Computed values

Q: What does r2SCAN+rVV10 give for Si₀.₅Ge₀.₅(100)-(2×1) with one Cl on each dimer atom, after exchanging 3.3 Cl per nm² for F (surface unit cell of 1.23 nm²) (remark: one random arrangement of the alloy; this method missed its lab check on level shifts)?
A: The shift of the vacuum level from the unmodified surface, relative to the potential deep in the slab is 0.30 eV.

Q: What does r2SCAN+rVV10 give for bare m-HfO₂(001) + 2.8 HF(ads)/nm² in a rearranged geometry (surface unit cell of 1.05 nm²) (remark: a rebuilt layer, which a real surface needn't reach)?
A: The shift of the vacuum level from the unmodified surface, relative to the potential deep in the slab is -0.59 eV.

Task: estimate the rev-vdW-DF2//r2SCAN+rVV10 result for initially bare rutile TiO2(110), after adsorbing 2.6 HBr per nm² (1.15 nm² cell) (remark: sensitive to the slab's thickness).
Answer: shift of the vacuum level from the unmodified surface, relative to the potential deep in the slab 0.38 eV

Q: What does r2SCAN+rVV10 give for H-passivated Si(110) (one H per top Si atom) in which 4.8 H/nm² have been swapped for Cl (surface unit cell of 1.25 nm²) (remark: this method missed its lab check on level shifts)?
A: The shift of the vacuum level from the unmodified surface, relative to the potential deep in the slab is 0.81 eV.

Q: What does HSE06//r2SCAN+rVV10 give for the (0001) face of beta-Si₃N₄ bearing, per square nanometer, 6.0 F and 6.0 NH, then modified by adsorption of 1.3 HF per square nanometer (surface unit cell of 1.50 nm²) (remark: a rebuilt layer, which a real surface needn't reach)?
A: The shift of the vacuum level from the unmodified surface, relative to the potential deep in the slab is 0.08 eV.